* amorphous Sn11In7Se76Te6: DFT (r2SCAN) (remark: a learned potential made the glass) DC dielectric constant 14.4
* a-Ge–Zr–Ta–O (16.8 at.% Ge, 9.7 at.% Zr, 5.8 at.% Ta and 67.6 at.% O): DFT (r2SCAN) (remark: a learned potential made the glass) DC dielectric constant 11.9
* a-Ta–Sc–O (20.6 at.% Ta, 11.1 at.% Sc and 68.3 at.% O): DFT (r2SCAN) (remark: a learned potential made the glass) DC dielectric constant 20.0
* a-Ti–Zn–Ba–Ta–O (17.4 at.% Ti, 12 at.% Zn, 5.8 at.% Ba, 3.5 at.% Ta and 61.3 at.% O): DFT (r2SCAN) (remark: a learned potential made the glass) DC dielectric constant 19.4
* a-SiSeS (atomic ratio Si:Se:S = 25:61:14): DFT (r2SCAN) (remark: a learned potential made the glass) DC dielectric constant 5.70
* a-In–Sn–Zn–O (21 at.% In, 11.7 at.% Sn, 6.2 at.% Zn and 61.1 at.% O): DFT (r2SCAN) (remark: a learned potential made the glass) DC dielectric constant 15.5
* a-Hf–Si–Al–O–N (20.7 at.% Hf, 12.3 at.% Si, 3.3 at.% Al, 49 at.% O and 14.6 at.% N): DFT (r2SCAN) (remark: a learned potential made the glass) DC dielectric constant 14.5
* a-Hf–Zr–Al–O (22.4 at.% Hf, 7.5 at.% Zr, 4.1 at.% Al and 66 at.% O): DFT (r2SCAN) (remark: a learned potential made the glass) DC dielectric constant 20.0
* a-Al–Si–B–O–N (35.5 at.% Al, 5.8 at.% Si, 3.1 at.% B, 27.8 at.% O and 27.8 at.% N): DFT (r2SCAN) (remark: a learned potential made the glass) DC dielectric constant 9.38
* a-In–Sn–Zr–O (25.6 at.% In, 9 at.% Sn, 3 at.% Zr and 62.4 at.% O): DFT (r2SCAN) (remark: a learned potential made the glass) DC dielectric constant 16.1
* a-Al–Y–O (26.8 at.% Al, 13.2 at.% Y and 60 at.% O): DFT (r2SCAN) (remark: a learned potential made the glass) DC dielectric constant 12.1
* a-Al–Si–O–N (28.9 at.% Al, 12.4 at.% Si, 39.9 at.% O and 18.8 at.% N): DFT (r2SCAN) (remark: a learned potential made the glass) DC dielectric constant 8.46
* a-Ta–Zr–Hf–Si–O (9.2 at.% Ta, 7.9 at.% Zr, 7.3 at.% Hf, 7.3 at.% Si and 68.2 at.% O): DFT (r2SCAN) (remark: a learned potential made the glass) DC dielectric constant 14.0
* amorphous In71W16Zn13 oxide: DFT (r2SCAN) (remark: a learned potential made the glass) DC dielectric constant 20.4
* amorphous Ge23Sb12Se65: DFT (r2SCAN) (remark: a learned potential made the glass) DC dielectric constant 10.5
* a-Ta–Hf–Al–O (23.7 at.% Ta, 4.2 at.% Hf, 1.8 at.% Al and 70.3 at.% O): DFT (r2SCAN) (remark: a learned potential made the glass) DC dielectric constant 16.6
* amorphous In54Sn40Si6 oxide: DFT (r2SCAN) (remark: a learned potential made the glass) DC dielectric constant 14.5
* a-Al–Si–Hf–O (20.2 at.% Al, 10.3 at.% Si, 6.2 at.% Hf and 63.3 at.% O): DFT (r2SCAN) (remark: a learned potential made the glass) DC dielectric constant 8.16
* amorphous Si89B6Ca5 oxynitride with 68% N: DFT (r2SCAN) (remark: a learned potential made the glass) DC dielectric constant 7.10
* a-Al–La–O (32 at.% Al, 8 at.% La and 60 at.% O): DFT (r2SCAN) (remark: a learned potential made the glass) DC dielectric constant 12.0
* amorphous Sn40In28Al25Ga7 oxide: DFT (r2SCAN) (remark: a learned potential made the glass) DC dielectric constant 14.0
* a-Hf–La–Si–O (18.2 at.% Hf, 10.5 at.% La, 6.3 at.% Si and 64.9 at.% O): DFT (r2SCAN) (remark: a learned potential made the glass) DC dielectric constant 16.8
* a-Hf–Si–Ta–Ti–O (19.2 at.% Hf, 4.9 at.% Si, 4.6 at.% Ta, 3.9 at.% Ti and 67.4 at.% O): DFT (r2SCAN) (remark: a learned potential made the glass) DC dielectric constant 16.2
* a-GeS (atomic ratio Ge:S = 28:72): DFT (r2SCAN) (remark: a learned potential made the glass) DC dielectric constant 5.77